film of tetragonal Sn(110) on tetragonal Ti5Te4(110)
functional: r2SCAN+rVV10
W_sep: 0.852 J m⁻²
shortest distance across the interface: 2.89 angstrom
contact potential Vc: 0.727 eV